Crystal, Space group, Case, Functional, Remark, Result, observed
AlSiCN, Pmn2₁, -, diffusion Monte Carlo on cohesion (with LDA's fixed nodes), -, DMC cohesive energy 6.10 eV/atom, -
La₃Th₃Si₄, Amm2, -, r2SCAN meta-GGA, -, shear modulus G 37 GPa; Young modulus 96 GPa, -
Dy₄MgCo, F4̄3m, "(111) surface plane, without spin polarization", r2SCAN meta-GGA, -, specific surface energy 1.0 J/m^2, -
Hf₅TaOs₄, P4/mmm, -, r2SCAN meta-GGA, with spin-orbit coupling, formation energy ΔE_cp relative to the most competing phases 41 meV/atom, -
ThCr₄Al₈, I4/mmm, -, r2SCAN meta-GGA, -, maximum local moment m_max 2.89 μ_B; net magnetization 0.00 T; absolute DOS spin polarization at E_F 0.00 %; energy of the lowest non-ferromagnetic order relative to the ferromagnetic state -333 meV per magnetic atom, -
Ag₂MgSiSe₃S, Cm, (010) surface plane, r2SCAN meta-GGA, -, specific surface energy 0.5 J/m^2, -
Ba₂H₃I, P3̄m1, -, r2SCAN meta-GGA, -, ΔE_f -1.1 eV/atom, -
half-Heusler LiCaP, -, -, HSE06 hybrid DFT, -, calculated energy band gap 2.6 eV, -
CaF2-type nickel disilicide, -, "(110) surface plane, without spin polarization", r2SCAN meta-GGA, -, vacuum work function 4.6 eV, NiSi2 (Fm-3m): work function 5.03 eV
CsNdCdTe3, Cmcm, -, the Wannier-Mott model (on r2SCAN's masses and permittivity), by the Wannier-Mott model, binding energy of the lowest-lying singlet exciton with one-shot GW energies 0.092 eV, -
InSb₃Se₆, P2₁/m, -, r2SCAN+rVV10, -, ΔE_f -0.4 eV/atom, -
rock-salt lanthanum monosulfide, Fm3̄m, -, r2SCAN meta-GGA, -, ΔE_f -2.4 eV/atom, "formation enthalpy -109 kcal/mol, or -2.36 eV/atom (298 K)"